Simulation summary

Task: estimate the r2SCAN+U result for Ti₂₀V₃O₄₈ (Cm, no. 8).
Answer: formation energy per atom -3.1 eV/atom

Task: estimate the r2SCAN+rVV10 result for TlCu2PSe3 (P213).
Answer: net spin moment 0.0 μB per atom

Q: What does r2SCAN give for the neutral Re vacancy in RePt (R-3m, no. 166) (Re-rich)?
A: The formation enthalpy is 1.8 eV.

Q: What does RPBE give for a ScCuSn(10-12) slab (P6₃mc, no. 186)?
A: The energy of hydrogen adsorption with the revised Perdew–Burke–Ernzerhof (RPBE) functional is -0.65 eV, the energy of sulfur adsorption with the revised Perdew–Burke–Ernzerhof (RPBE) functional is -2.66 eV and the hydrogen adsorption energy minus sulfur adsorption energy calculated with the RPBE functional is 2.01 eV.